Computed values

When monoclinic C₄H₆S in C2/c, no. 15 is calculated with rVV10, the lowest Γ-point phonon frequency excluding acoustic modes (imaginary reported as negative) is 12.46 cm-1.

We ran LDA on cubic Li₂CdTl in F-43m, no. 216 and found that its lowest Γ-point phonon frequency excluding acoustic modes (imaginary reported as negative) is 115.3 cm-1.

We ran r²SCAN on Ba2MgUO6 in Fm-3m (+2% biaxial strain in the (111) plane) and found that its lowest Γ-point phonon frequency excluding acoustic modes (imaginary reported as negative) is -48.70 cm-1, its relative permittivity εr (electronic contribution, averaged over directions) is 4.037, its directionally averaged long-wavelength refractive index is 2.009 and its ne − no is -0.008.

When tetragonal V₇Cu in I4/mmm, no. 139 is calculated with PBEsol, the lowest Γ-point phonon frequency excluding acoustic modes (imaginary reported as negative) is 158.3 cm-1.

We ran LDA on SbCl5 in P21/c (at 4 GPa) and found that its lowest Γ-point phonon frequency excluding acoustic modes (imaginary reported as negative) is 38.49 cm-1.

When rhombohedral Li₃VS₃Te in R3m, no. 160 is calculated with SevenNet-l3i5 (machine-learned potential), the lowest Γ-point phonon frequency excluding acoustic modes (imaginary reported as negative) is 61.16 cm-1.

We ran SevenNet-l3i5 (machine-learned potential) on orthorhombic Ni₂Ru₃ in Immm, no. 71 and found that its lowest Γ-point phonon frequency excluding acoustic modes (imaginary reported as negative) is 73.50 cm-1.

We ran MACE-MPA-0 (machine-learned potential) on Ba3CaHf2O8 in P-3m1 and found that its lowest Γ-point phonon frequency excluding acoustic modes (imaginary reported as negative) is -105.6 cm-1.

We ran SevenNet-0 (machine-learned potential) on InAl3O6 in C2/m and found that its lowest Γ-point phonon frequency excluding acoustic modes (imaginary reported as negative) is 115.7 cm-1.

When trigonal SrPb₂Te₃ in P-3m1, no. 164 is calculated with rVV10+SOC, the lowest Γ-point phonon frequency excluding acoustic modes (imaginary reported as negative) is 31.97 cm-1.

When ScHfSn in P4/nmm is calculated with PET-MAD-S 1.6 (machine-learned potential), the lowest Γ-point phonon frequency excluding acoustic modes (imaginary reported as negative) is 90.86 cm-1.

When rhombohedral CoAgAl₆ in R-3, no. 148 is calculated with HSE06, the lowest Γ-point phonon frequency excluding acoustic modes (imaginary reported as negative) is -92.87 cm-1.

We ran PBEsol on Hf3Ta4N7 in C2/m and found that its lowest Γ-point phonon frequency excluding acoustic modes (imaginary reported as negative) is 71.34 cm-1.

We ran PBEsol on SrLa2SnO6 in R-3 and found that its lowest Γ-point phonon frequency excluding acoustic modes (imaginary reported as negative) is 114.8 cm-1, its relative permittivity εr (electronic contribution, averaged over directions) is 4.334, its directionally averaged long-wavelength refractive index is 2.082 and its ne − no is -0.079.

We ran PET-MAD-S 1.6+D3(BJ) (machine-learned potential) on trigonal WMoAs₂Br₂ in P3m1, no. 156 and found that its lowest Γ-point phonon frequency excluding acoustic modes (imaginary reported as negative) is 18.13 cm-1.

When α-sodium monouranate (under +4.5% shear between [100] and [010]) is calculated with r²SCAN, the lowest Γ-point phonon frequency excluding acoustic modes (imaginary reported as negative) is 57.60 cm-1, the relative permittivity εr (electronic contribution, averaged over directions) is 3.581 and the directionally averaged long-wavelength refractive index is 1.892.

We ran PET-OMat-S (machine-learned potential) on monoclinic TaMo₂W₃Al₂ in C2, no. 5 and found that its lowest Γ-point phonon frequency excluding acoustic modes (imaginary reported as negative) is 99.67 cm-1.

When rhombohedral Sn₂Pb₁₁Si in R3m, no. 160 is calculated with PET-MAD-S 1.6 (machine-learned potential), the lowest Γ-point phonon frequency excluding acoustic modes (imaginary reported as negative) is 11.83 cm-1.

We ran rigid-ion Morse (force field) on orthorhombic titanium orthosilicate (TiSiO₄) in Pmmm, no. 47 and found that its lowest Γ-point phonon frequency excluding acoustic modes (imaginary reported as negative) is -122.8 cm-1.

When tetragonal MgPd₆In in P4/mmm, no. 123 is calculated with PBEsol, the lowest Γ-point phonon frequency excluding acoustic modes (imaginary reported as negative) is 91.83 cm-1.

We ran MACE-MPA-0 (machine-learned potential) on monoclinic LuBiO₄ in P2₁/c, no. 14 and found that its lowest Γ-point phonon frequency excluding acoustic modes (imaginary reported as negative) is 45.93 cm-1.

We ran PET-MAD-S 1.6 (machine-learned potential) on MgHfZrAg in P4mm and found that its lowest Γ-point phonon frequency excluding acoustic modes (imaginary reported as negative) is 94.08 cm-1.

We ran PET-OMat-S (machine-learned potential) on tetragonal Ta₂Cu₃ in I4/mmm, no. 139 and found that its lowest Γ-point phonon frequency excluding acoustic modes (imaginary reported as negative) is 83.57 cm-1.

We ran MACE-MPA-0 (machine-learned potential) on monoclinic FePt₂Co₆ in C2/m, no. 12 and found that its lowest Γ-point phonon frequency excluding acoustic modes (imaginary reported as negative) is 95.45 cm-1.